PBE+D3 predicts that CK(100) (Immm, orthorhombic) (film thickness 9.3 Å) (remark: doubtful: it includes the strain energy of another functional's geometry) has a γ$_{surf}$ of 0.40 J/m².

PBE+D3(BJ) predicts that a neutral vacant Al site (Va$_{Al}$) (next to 2 As and 2 Sb) in ordered AlAs$_{0.5}$Sb$_{0.5}$ (P-4m2, tetragonal) (relative to the pure elements, supercell of 32 atoms) (remark: doubtful: it includes the strain energy of another functional's geometry) has an E$_f$ of 3.03 eV.